r2SCAN ΔSCF on r2SCAN+rVV10 geometries run on bare (0001)-oriented cobalt surface, F atom (in CF; bonded to C) of reacted CF2 (split into CF (on Co) and F (on Co)), 1.19 nm⁻² coverage (remark: not checked against measurements; other products may be lower) finished: F 1s BE shift (after adding the work function of the surface without adsorbates, reference: F attached to C in CF2 vapor) = -4.59 eV, F 1s BE shift, initial-state part (adsorbate-free surface WF added, reference: F bonded to C in gas-phase CF2) = -0.54 eV, F 1s BE shift due to final-state effects, referenced to F bound to C in CF2 vapor (WF of the adsorbate-free surface added to the BE) = -4.05 eV